Computed values

crystal & case & theory & remark & result \\
\hline
methylated amorphous SiO2 (a model of SiOCH), with 2.8 Si-CH3 and 1.4 OH per nm² & reaction O-H* + Ru(cymene)(chd) → O-Ru(cymene)(chd·H)* (Ru(cymene)(chd) = (1,3-cyclohexadiene)(p-cymene)ruthenium) at a full inhibitor layer of (dimethylamino)trimethylsilane (bound by SiMe3(NMe2) + H* → SiC3H9* + C2H7N; 0.7 per nm²), 1.45 nm² cell & optB88-vdW//r2SCAN+rVV10 & not checked against measurements; one patch of a glass that a learned potential made; the slab may have a lower form & adsorbed-product state energy with respect to the isolated reactants -0.85 eV \\
a-Al2O3 (7.2 OH/nm²) & reaction O-H* + MoO2Cl2 → O-MoO2Cl* + HCl at a full inhibitor layer of butanoic acid (bound by nPrCOOH + OH* → C4H7O2* + H2O; 4.5 per nm²), in-plane cell area 1.11 nm² & r2SCAN+rVV10 & not checked against measurements; one patch of a glass that a learned potential made; the slab has a lower form & E(separated products) − E(separated reactants) 1.18 eV \\
elementary step SiH3OC(CH3)(CHC(CH3)(O))(ads) → acac(ads) + SiH3(ads) on the Ir(111) surface & acac: acetylacetonate & r2SCAN+rVV10//rev-vdW-DF2 & not checked against measurements; a lower, chelated state may have been missed & reaction energy E_rxn, non-interacting separate adsorbates -0.57 eV \\
Al(CH3)(ads) → Al(ads) + CH3(ads) on Cu(111) & - & r2SCAN+rVV10//rev-vdW-DF2 & this method puts whole depositions too far uphill & reaction energy E_rxn, non-interacting separate adsorbates 1.11 eV \\
bare C54 TiSi2(001) surface & reaction Si(nPr)(OMe)3 → Si(nPr)(OMe)2* + OMe* (Si(nPr)(OMe)3 = trimethoxy(propyl)silane), in-plane cell area 1.57 nm² & r2SCAN+rVV10 & not checked against measurements; other bonds change too; the slab has a lower form & adsorbed-product state energy with respect to the isolated reactants -2.15 eV \\
SiHCl2(ads) → SiCl2(ads) + H(ads) on Si-terminated CoSi2(111) & - & rev-vdW-DF2 & not checked against measurements & reaction energy E_rxn, non-interacting separate adsorbates -0.17 eV \\
CH3CH2CHC* dissociation to CH3CHCHC* + H* at the (10-11) surface of ruthenium & - & r2SCAN+rVV10//rev-vdW-DF2 & not checked against measurements & reaction energy E_rxn, non-interacting separate adsorbates -0.62 eV \\
the reaction SiClF2* → SiClF* + F* on Si-terminated tetragonal MoSi2(112) & - & r2SCAN+rVV10//rev-vdW-DF2 & not checked against measurements & reaction energy E_rxn, non-interacting separate adsorbates -0.13 eV \\
pristine Co(0001) & reaction SiMe3(NMe2) → SiMe3* + NMe2* (SiMe3(NMe2) = (dimethylamino)trimethylsilane), in-plane cell area 0.84 nm² & RPBE//r2SCAN+rVV10 & not checked against measurements & adsorbed-product state energy with respect to the isolated reactants 0.86 eV \\
Si(110):H & reaction Cl(g) + H* → HCl(g) (abstraction by a radical) at a surface Si atom, in-plane supercell area 1.25 nm² & rev-vdW-DF2//r2SCAN+rVV10 & not checked against measurements & E(separated products) − E(separated reactants) -1.14 eV; reaction energy from separated reactants to adsorbed products, before desorption -1.37 eV; energy of desorption of the gaseous product 0.24 eV \\
otherwise H-passivated Si(001)-2×1 surface & reaction SiH2(g) → SiH2* (addition to dangling bonds; the Si atom bridges the two sites) at the two atoms of one dimer (bare Ge and bare Ge), in-plane supercell area 2.36 nm² & r2SCAN+rVV10 & not checked against measurements; a structure isn't fully relaxed & best-site reaction energy, separated reactants to product (best of the sites found) -3.47 eV \\
bare Mo(110) & reaction [C4H7O]* + MoCl5 → Cl* + [C4H7O]MoCl4* at a full inhibitor layer of butanal (bound by butanal → C4H7O* + ½ H2; 5.9 per nm²), 1.54 nm² cell & r2SCAN+rVV10 & not checked against measurements & adsorbed-product state energy with respect to the isolated reactants -0.17 eV \\
Zr(CH2)(CH3)* → Zr(CH3)* + CH2* step on the Si-terminated ZrSi2(021) slab (bulk axes ordered c < a < b) & - & r2SCAN+rVV10//rev-vdW-DF2 & this method puts whole depositions too far uphill & reaction energy E_rxn, non-interacting separate adsorbates 0.35 eV \\
otherwise H-covered Si(110) & reaction SiH2CH3* + H* → SiH2* + CH4(g) (elimination from an adsorbed fragment; the group's CH3 leaves with the other site's H) at two bonded surface atoms (Si-SiH2CH3 and Si-H), 1.25 nm² cell & rev-vdW-DF2//r2SCAN+rVV10 & not checked against measurements; other bonds change too; the path's product lies well above the lowest & reaction energy ΔE with the products at infinite separation 2.05 eV; volatile by-product desorption energy 0.13 eV \\
bare tetragonal W2N(001), of the β-Mo2N type & reaction aniline → C6H6N* + H* (by C-H scission, on the surface's metal atoms), 1.46 nm² cell & optB88-vdW//r2SCAN+rVV10 & not checked against measurements; its electronic state is in doubt; the slab has a lower form & reaction energy before product desorption, relative to the separated reactants, with the surface annealed -3.18 eV \\
bond-breaking step that turns adsorbed CH3CH2CH2CH3 into adsorbed CH3CH2CH2CH2 plus hydrogen adatom on Ni/Si-terminated NiSi(111) & - & RPBE//rev-vdW-DF2 & not checked against measurements & reaction energy E_rxn, non-interacting separate adsorbates -0.66 eV \\
reaction Al(N(CH3)2)(EtCp)* → Al(N(CH3)2)* + (EtCp)* on Al/Ni-terminated NiAl(110) & - & rev-vdW-DF2 & this method puts whole depositions too far uphill & reaction energy E_rxn, non-interacting separate adsorbates 0.69 eV \\
the reaction PF3* → PF2* + F* on Rh(111) & - & rev-vdW-DF2 & not checked against measurements & reaction energy E_rxn, non-interacting separate adsorbates 0.43 eV \\
pristine W(110) & reaction MoO2Cl2 → MoO2Cl* + Cl* at a full inhibitor layer of bis(dimethylamino)dimethylsilane (bound by SiMe2(NMe2)2 → SiC4H12N* + C2H6N*; 1.3 per nm²), less one molecule per cell,, in-plane cell area 1.48 nm² & r2SCAN+rVV10 & not checked against measurements & adsorbed-product state energy with respect to the isolated reactants -5.58 eV \\
GaN(10-10) with Ga-NH2 and N-H surface groups, one on each top Ga and N atom & reaction N-H* + N-GaMe2* → (N)2GaMe* + CH4 (later ligand exchange; following N-H* + GaMe3 → N-GaMe2* + CH4; the grafted Ga is bonded to one N and one NH2 of the surface), in-plane supercell area 0.99 nm² & RPBE//r2SCAN+rVV10 & not checked against measurements; other bonds change too & reaction energy with products at infinite separation 0.00 eV; reaction energy to the adsorbed products, before desorption 0.11 eV; energy of desorption of the gaseous product -0.11 eV \\
bond-breaking step that turns adsorbed CH3F into adsorbed CH3 plus fluorine adatom on Co/Si-terminated CoSi(100) & - & rev-vdW-DF2 & not checked against measurements & reaction energy E_rxn, non-interacting separate adsorbates -1.73 eV \\
the reaction TaNBr2* → TaBr2* + N* on N-terminated ε-TaN(10-11) & - & r2SCAN+rVV10//rev-vdW-DF2 & this method puts whole depositions too far uphill & reaction energy E_rxn, non-interacting separate adsorbates 1.30 eV \\
reaction between adsorbed Al(CH3CH(CH2)CH3)3 and adsorbed TiI4 yielding Al(CH3CH(CH2)CH3)3I and TiI3 adsorbates on aluminum-terminated Al3Ti(110) & - & RPBE//rev-vdW-DF2 & this method puts whole depositions too far uphill & reaction energy E_rxn, non-interacting separate adsorbates -0.41 eV \\
a-HfO2 (6.7 OH/nm²) & reaction BCl3 → BCl2* + Cl*, in-plane cell area 1.19 nm² & rev-vdW-DF2//r2SCAN+rVV10 & not checked against measurements; one patch of a glass that a learned potential made; other bonds change too & adsorbed-product state energy with respect to the isolated reactants -1.89 eV \\
4H-SiC(000-1) with bilayer steps and an adsorbed H layer & reaction H* + H* → H2(g) (recombinative desorption) at two neighbouring atoms of a step's edge (Si-H and Si-H), in-plane supercell area 2.62 nm² & RPBE//r2SCAN+rVV10 & not checked against measurements; a structure isn't fully relaxed; its electronic state is in doubt & reaction energy with products at infinite separation 2.79 eV; energy of desorption of the gaseous product -0.03 eV \\
the reaction MoH2(Cp)* → MoH(Cp)* + H* on Mo/N-terminated β-Mo2N(001) & - & r2SCAN+rVV10//rev-vdW-DF2 & this method puts whole depositions too far uphill & reaction energy E_rxn, non-interacting separate adsorbates 0.20 eV \\
NH2/NH-terminated amorphous Si3N4 (4.3 NH2/nm², 4.3 NH/nm²) & reaction N-H* + Hf(NEtMe)4 → N-Hf(NEtMe)3* + HNEtMe (Hf(NEtMe)4 = tetrakis(ethylmethylamido)hafnium), in-plane cell area 2.33 nm² & r2SCAN+rVV10 & not checked against measurements; its edge-sharing tetrahedra may be unusually reactive; one patch of a glass that a learned potential made; the slab has a lower form & adsorbed-product state energy with respect to the isolated reactants -1.27 eV; E(separated products) − E(separated reactants) -0.68 eV; net reaction energy with reactants and products at infinite separation and the surface annealed -0.99 eV; energy required to desorb the gaseous product 0.59 eV \\
clean TiN(100) & reaction [C6H5S]* + Ru(tmm)(CO)3 → [C6H5S]Ru(tmm)(CO)2* + CO (Ru(tmm)(CO)3 = tricarbonyl(trimethylenemethane)ruthenium) at a full inhibitor layer of benzenethiol (bound by PhSH → C6H5S* + ½ H2; 2.8 per nm²), in-plane cell area 1.78 nm² & r2SCAN+rVV10 & not checked against measurements; the separated products may be too high & E(separated products) − E(separated reactants) 0.85 eV \\
hydroxylated monoclinic ZrO2(-111), with 4.5 bridging OH per nm² & reaction O-[C5H13O2Si]* + Hf(NMe2)4 → O-Hf(NMe2)3* + [C5H13O2Si]NMe2* (Hf(NMe2)4 = tetrakis(dimethylamido)hafnium) at a full inhibitor layer of trimethoxy(propyl)silane (bound by Si(nPr)(OMe)3 + H* → SiC5H13O2* + CH4O; 2.3 per nm²), less one molecule per cell,, 1.33 nm² cell & ωB97M-V//r2SCAN+rVV10 & not checked against measurements & adsorbed-product state energy with respect to the isolated reactants -0.50 eV \\
reaction TiBr* + H* → Ti* + HBr* on Al-terminated γ-TiAl(110) & - & rev-vdW-DF2 & this method puts whole depositions too far uphill & reaction energy E_rxn, non-interacting separate adsorbates 2.58 eV \\
reaction TaH2Cp2* → TaHCp2* + H* on Si-terminated TaSi2(10-12) & - & RPBE//rev-vdW-DF2 & this method puts whole depositions too far uphill & reaction energy E_rxn, non-interacting separate adsorbates 0.14 eV \\